Hf4S5Se3 (P3m1, #156), neutral missing Se atom (site 1 of 3), 36-atom supercell, referenced to the pure elements by r2SCAN+D3(BJ)-ATM → formation energy 3.87 eV
Ca2Ni3As4 (P4mm), Ge substituting for As (5-fold site), 1 in 16 by DFT-PBEsol → substitution energy E_sub 0.42 eV
Fe2Al(110) surface (I4/mmm, #139), 10.1 Å thick layer by DFT-HSE06 (remark: doubtful: it includes the strain energy of another functional's geometry) → surface energy per unit area 1.84 J m-2
Ba3CaSe4 (Cmmm), Sb substituting for Se (next to 5 Ba and 1 Ca), 1 in 16 by DFT (LDA) (remark: doubtful: the moment doesn't fit the electron count, so bands are partly filled on this k-mesh) → total magnetization of the cell 0.630 μ_B, largest local magnetic moment (spin contribution) 0.169 μ_B
PtAuGa2 (P-3m1, #164) by DFT-PBEsol → density of states N(E) averaged over approximately EF ± 0.4 eV 0.349 states/eV per atom
L12 Ni3Fe (Pm-3m, #221), substitutional Zn impurity at the Fe site, 1/8 substitution by DFT-r2SCAN → a 3.515 angstrom, mean distance between the dopant and its 12 nearest neighbours 2.508 angstrom, relative change in volume per atom 0.113 %
Nb4W5Mo(101) surface (P4/mmm, #123), 12.5 Å thick layer by DFT-HSE06 → calculated Eg 0.00 eV
HfZr2NbN4(110) surface (P4/mmm, #123), 4.5 Å thick layer by HSE03 → WF 2.78 eV
InGa2AlS6 (C2/c, #15) by DFT-PBEsol → electron effective mass m* 0.17 m₀
BaCrO4(110) surface (I41/amd, #141), 8.3 Å thick layer by SCAN+rVV10 → ionization potential 7.08 eV
CuBO2(110) surface (I-42d, #122), 6.1 Å thick layer by DFT-PBEsol → surface energy per unit area 0.49 J m-2
TiAg2(10-11) surface (P6/mmm, #191), 11.1 Å thick layer by DFT-HSE06 → density of states N(E) averaged over approximately EF ± 0.2 eV 0.609 states/eV per atom
BaZn5 (Cmcm), La substituting for Ba, 1 in 4 by DFT-PBEsol → density of states N(E) averaged over approximately EF ± 0.4 eV 0.379 states/eV per atom
MnBiS2Br (C2/m, #12), neutral Bi-on-S antisite defect (3-fold site), simulation box of 30 atoms by DFT-PBEsol (remark: not the ground state) → total magnetization of the cell 29 μ_B, largest local magnetic moment (spin contribution) 4.316 μ_B
LaAu2ZnGa2(10-10) surface (P-3m1, #164), 11.4 Å thick layer by PET-MAD-S 1.6 (machine-learned potential) → surface energy per unit area 1.09 J m-2
AgCuHgSiSe4 (I-4, #82), substitutional Cd impurity at the Hg site, 1/4 substitution by PET-OMat-S (machine-learned potential) → substitution energy E_sub -0.81 eV
HfRuPtSi2(100) surface (I-4m2, #119), 7.9 Å thick layer by DFT-PBEsol → surface energy per unit area 2.36 J m-2
In2Ga2S5Se(100) surface (C2, #5), 18.6 Å thick layer by DFT-r2SCAN (remark: doubtful: the cells may differ in a second way, such as a distortion that only some of them made, so their differences needn't come from the stated change) → ionization potential 6.38 eV
ZrAuCu (P-6m2, #187), substitutional Pd impurity at the Au site, 6.25% Pd doping by HSE03 → density of states N(E) averaged over approximately EF ± 0.4 eV 0.574 states/eV per atom
FePtNi (C2), (100) surface, 8.5 Å film by DFT-r2SCAN → surface energy per unit area 1.96 J m-2
Y2PtCu4Ga3 (P-4m2, #115) by DFT-r2SCAN → density of states N(E) averaged over approximately EF ± 0.4 eV 0.486 states/eV per atom
Sc2CoSi2(100) surface (P4/mbm, #127), 9.1 Å thick layer by DFT-HSE06 → density of states N(E) averaged over approximately EF ± 0.2 eV 0.530 states/eV per atom
MoCr, (110) film, about 10 Å thick, with Fe for the outermost Cr by DFT-PBEsol → calculated Eg 0.00 eV
Zr3Co2Sn3 (P-62m, #189) by BLYP → density of states N(E) averaged over approximately EF ± 0.4 eV 0.682 states/eV per atom